At the HSE level, Rb2Ge2Si2O7 (P-3m1) shows a calculated band gap of 4.6 eV.